Computed values

| Formula | System | Method | Remark | Quadrupole coupling C_Q of ¹⁷O [MHz] | Field-gradient asymmetry η |
|---|---|---|---|---|---|
| amorphous Ga-Zn oxide (Ga:Zn = 2:1) | O atom (bonded to 2 Ga and 2 Zn; 2.54 Å from the defect) at an O vacancy (charge 0; the missing O was bonded to 2 Ga and 1 Zn; nearest metals Ga at 1.7 Å, Zn at 1.7 Å, Ga at 2.4 Å, Ga at 3.2 Å and Ga at 3.5 Å) | DFT (r2SCAN) | such values missed their lab check; a learned potential made the glass | 2.98 | 0.62 |